At the r²SCAN-D4/SMD//B3LYP-D4 level, the aqueous cleavage of the Ge-Si bond of GeH3-SiH3 (a cluster model of SiGe) by acid hydrolysis with H3O⁺ (3 further explicit waters, etchant at 1 mol/L, direct path with no adduct) (remark: this method missed its lab check; ωB97M-V's barriers for Ge and SiGe are far above those from measured etch rates) shows a Gibbs free energy barrier at 25 °C (largest rise from the reactants or any preceding minimum) of 187.7 kJ mol⁻¹ and a log10 of the pseudo-first-order Eyring rate constant per bond in s⁻¹ at 25 °C and 1 mol/L etchant of -20.1.
At the one-shot HSE06 on r²SCAN+rVV10 orbitals and geometries level, a free-standing (001) film of 6 cation layers cut from antipolar orthorhombic (Pbca) ZrO2 (indexed on a 10.1 × 5.3 × 5.1 Å cell, bare, doped with 1 Al for Zr and 1 interstitial H per 53 Å² cell, dopants in the outermost cation layer) (remark: the same calculation in r2SCAN+rVV10 missed its lab check; includes a lasting rearrangement of the host with the dopants in the middle; includes a rearrangement of a face with the dopants in the middle) shows a segregation energy relative to the film center (negative = favorable) of -1.575 eV per Al.
According to harmonic transition-state theory on r²SCAN+rVV10//rev-vdW-DF2, the reaction Al(EtCp)I2* → Al(EtCp)I* + I* on Al-terminated Ni2Al3(10-11) (remark: the same calculation in rev-vdW-DF2 missed its lab check on barriers) has a log10 of the reverse rate coefficient in s⁻¹ per surface site at 300 °C, for unit coverages of the reacting species of 9.1 and a log₁₀ of the surface reaction probability per collision from the gas phase at 300 °C of 0.0.
According to PBEsol on HSE06 geometries, a La atom occupying a Hf lattice site complexed with a Zr atom occupying a Hf lattice site (La_{Hf}–Zr_{Hf}) in baddeleyite-type hafnium oxide (+1 charge state, S = 1, near-C1 symmetry) has a total hafnium spin population of -0.03 electrons, a total lanthanum spin population of 0.05 electrons, a total oxygen spin population of 2.00 electrons and a total zirconium spin population of -0.02 electrons.
At the RPBE ΔSCF on r²SCAN+rVV10 geometries level, a surface Cu atom (bonded to 9 Cu, and to N of the adsorbate; 0.3 Å above the adsorbate-free surface's top heavy atom; one of 2 alike) beside intact adsorbed Zr(NMe2)4 on clean Cu(111) (surface concentration Γ = 0.67 nm⁻²) (remark: its lab check passed, but had no case like this) shows a Cu 2p3/2 binding energy (referenced to the Fermi level, calibrated to one measured line) of 932.60 eV and a ΔE_B(Cu 2p3/2) relative to the substrate line of -0.21 eV.
At the r²SCAN+rVV10 level, the band of the C-C stretch of CH3 bonded to C (the lower in wavenumber of 2 such; 2 modes per cell) at the reacting site after the step O-SiMe3* + [AlMe2(OiPr)]2 → O-Al2Me3(OiPr)2* + SiMe4 (earlier: SiMe3(NMe2) binds at O-H and loses NMe2 as HNMe2) on α-cristobalite SiO2(101) with 4.9 single silanols per nm² (1.6 nm² cell) (remark: the product may have lower forms) shows an average length of the bonds undergoing the stretching vibration of 1.514 angstrom, a Cartesian spring constant between the bonded atoms along the internuclear axis of 19.0 eV/Å² and a band composition (share of the assigned motion) of 63 %.
According to DFT (r2SCAN), an In atom (bonded to 6 O; 3.50 Å from the defect) at an O vacancy (charge 0; the missing O was bonded to 4 In; nearest metals In at 1.8 Å, In at 2.0 Å, In at 2.4 Å, In at 2.6 Å and In at 3.3 Å) in amorphous indium-gallium oxide (3:1 In:Ga) (remark: such values missed their lab check, which had only other elements; a learned potential made the glass; it may ionize in a larger cell) has a C_Q (e²qQ/h) of ¹¹⁵In of -147 MHz and an EFG asymmetry parameter η of 0.89.
According to PBE0-D3(BJ)//ωB97X-D3(BJ), the gas-phase dissociative electron attachment e⁻ + VH(OEt)3 → V(OEt)3⁻ + H (remark: not checked against measurements) has a 0 K thermochemical threshold energy of 1.27 eV.
According to transition-state theory on PBEsol with r²SCAN+rVV10's prefactor, a single antimony adatom at a close-packed step of Al(100) (remark: the same calculation in r2SCAN+rVV10 missed its lab check on barriers) has a ledge-diffusion hop rate per path along the step bottom at 25 °C of 740000 s⁻¹, a ledge-diffusion hop rate per path along the step bottom at 100 °C of 1.5e+07 s⁻¹, a ledge-diffusion hop rate per path along the step bottom at 250 °C of 4.5e+08 s⁻¹ and a ledge-diffusion hop rate per path along the step bottom at 400 °C of 3e+09 s⁻¹.
At the HSE06 on r²SCAN geometries level, a Zn atom (bonded to 4 O; 3.16 Å from the defect) at an O vacancy with one H 3.0 Å away (charge -1; as H on metal; the missing O was bonded to 1 In and 3 Zn; the metals nearest to the vacant site are Zn at 1.4 Å, Zn at 1.5 Å, In at 2.1 Å, Zn at 2.5 Å and Zn at 3.2 Å) in amorphous In-Zn oxide (In:Zn = 1:3) (remark: such values missed their lab check; a learned potential made the glass; it may ionize in a larger cell; metals trap two of the electrons, and in HSE06 such forms are almost never as stable as charge +1) shows a ⁶⁷Zn quadrupole coupling constant (C_Q) of 23.8 MHz.
According to DFT (r2SCAN), Co hopping between interstitial positions in disilicon dinitride oxide (Si2N2O) (space group #36) (path: the lowest for long-range travel along one line, charge +1) (remark: a rival form or path lies close; the supercell may bias an open shell's anisotropy; not checked against measurements) has a rate of change of the diffusion barrier with equibiaxial tensile strain in the (001) plane of -105 meV/% and a slope of the hopping barrier versus tensile strain for uniaxial loading along [100] of -11 meV/%.
At the RPBE//rev-vdW-DF2 level, HCHO adsorbate on Ru(0001) predosed with 1.3 dmpd per square nanometre (1.59 nm² cell, dmpd: 2,4-dimethylpentadienyl) (remark: the same calculation in rev-vdW-DF2 missed its lab check on clean surfaces) shows an E_ads (negative if bound) of -0.61 eV.